Simulation summary

Calculations on AuTlSb (Pna2_1, orthorhombic) with r²SCAN yield an enthalpy of formation of -0.12 eV/atom.